Computed values

crystal  symmetry  case  method  remark  result
HfZrO4  Pc  carbon–hydrogen complex (C_O–H_i), on the O site with 1 Hf + 2 Zr neighbours at a mean 2.11 Å, net spin 0 μB at charge +1 and 1 μB at charge 0  DD-r2SCAN  a lower electronic state was found; one charge is never the lowest (negative U); such values missed their lab check  Franck–Condon shift d_FC in charge state +1, from the geometry of charge state 0 2.56 eV
ZrSi2  Cmcm  vacancy-assisted vanadium migration, on Zr's site, paired with a vacancy of Zr, axes c < a < b  optB86b-vdW on r2SCAN geometries  not checked against measurements  E_b(solute–vacancy), with E_b > 0 for attraction 0.32 eV
OH-terminated anatase TiO2(001) with 4.7 terminal OH groups per nm²  -  reaction O-H* + TiI4 → O-TiI3* + HI (first ligand exchange), 1.28 nm² cell  r2SCAN+rVV10  this method missed its lab check on barriers; a lower path may exist; the saddle may be that of another motion  E_a from an intermediate 1.16 eV; transition-state energy relative to the separated reactants -0.44 eV; reverse barrier height with respect to an intermediate 1.27 eV; overall barrier height, largest energy difference between any state and a later, higher one, counting desorption 1.50 eV
In-Ga-Zn oxide (amorphous, 1:2:1 metal atomic ratio)  -  Zn atom (bonded to 4 O; 2.88 Å from the defect) at interstitial H (charge -1; as H on metal; nearest metals Zn at 1.6 Å, Zn at 1.8 Å, Zn at 2.9 Å, In at 3.3 Å and Ga at 3.5 Å)  HSE06 on r2SCAN geometries  such values missed their lab check; a learned potential made the glass; usually not the lowest form at this charge; includes a lasting rearrangement of the glass; the sign means little, as η is near 1  C_Q(⁶⁷Zn) 21.3 MHz
a Si vacancy near the interface of nitrided SiO2 on Si(110)  -  8.4 Å into the Si from interface 1, at a site bonded to 4 Si  HSE  one site in one model  net spin moment, q = -1 1 Bohr magnetons; closest Si–Si distance across the vacancy at charge -1 2.72 Å; maximum Hirshfeld spin moment on a single atom (Si), charge state -1 0.24 Bohr magnetons
the reaction iPr-dad* → CH3CH(CH3)NCHCH* + CH3CH(CH3)N* on Ni/Si-terminated NiSi(010) (axes b < a < c)  -  iPr-dad: 1,4-diisopropyl-1,4-diazabutadiene  r2SCAN+rVV10//rev-vdW-DF2  not checked against measurements  energy of reaction with all species adsorbed separately -1.15 eV
carbon substituting for oxygen together with added hydrogen near the amorphous Al2O3/amorphous In3GaZn2O8 interface  -  0.3 Å into the amorphous Al2O3 from interface 1  TASK  one site in one model; shallow levels aren't counted; the passivant doesn't stay bonded at the defect; includes a wider rearrangement of the stack; its depth differs with its charge  preferred charge state for a Fermi level at the valence band top of amorphous In3GaZn2O8 7 e; stable charge state with the Fermi level at the conduction band minimum of a-In3GaZn2O8 3 e
amorphous In-Ga-O with In:Ga = 2:1  -  O atom (bonded to 4 In; 2.36 Å from the defect) at interstitial H (charge -1; as a hydroxyl; nearest metals In at 2.4 Å, In at 2.5 Å, In at 2.5 Å, In at 2.9 Å and Ga at 3.2 Å)  r²SCAN  not checked against measurements; a learned potential made the glass; it may ionize in a larger cell; metals trap two of the electrons, and in HSE06 such forms are almost never as stable as charge +1; includes a lasting rearrangement of the glass; without the cell's charged background, about 0.2 eV higher per unit of positive charge; with the core hole its sign may differ  O 1s BE shift (initial state only) vs. mean O BE of the defect-free film -0.04 eV; change in the atom's initial-state O 1s binding energy on introducing the defect -0.09 eV
clean Ir(111) single-crystal surface  -  ordered monolayer of the amine C6H7N (R-NH2 → RNH2*, R = phenyl), 4.49 molecules per nm², 2 per cell  optB88-vdW on rev-vdW-DF2 geometries  this kind of calculation missed its lab check; such changes were mostly too negative; noisy by about 0.05 eV; not every molecule is bonded to the surface  work function change upon coating -2.03 eV
6-layer MoS2 in the AbA CaC AbA BcB CaC AbA stacking sequence  -  sites lettered from the bottom, anions in capitals  r2SCAN+rVV10  not checked against measurements  energy of the valence band top at the Gamma point measured from the vacuum level above -5.604 eV; layer 1 character of the valence-band maximum (bottom layer = 1) 0.00 %; layer 2 character of the valence-band maximum (bottom layer = 1) 2 %; layer 3 character of the valence-band maximum (bottom layer = 1) 10 %; layer 4 character of the valence-band maximum (bottom layer = 1) 30 %; layer 5 character of the valence-band maximum (bottom layer = 1) 42 %
Bi grain-boundary diffusion in fcc Cu along the Σ5 (210)[001] symmetric tilt boundary  -  -  GGA-PBEsol  the same calculation in r2SCAN missed its lab check  relative energy of substitutional Bi, referenced to the most stable Bi state there 0.54 eV; energy of the Bi_Cu–V_Cu pair relative to the most stable Bi state there 0.00 eV; energy of interstitial or interstitialcy Bi above the most favourable Bi configuration there 0.68 eV
gas-phase dissociation As(NH2)(OtBu)2 → As(NH2)(OtBu) + OtBu  -  -  r2SCAN-D4//ωB97X-D3(BJ)  not checked against measurements  bond strength (BDE, 0 K) 3.06 eV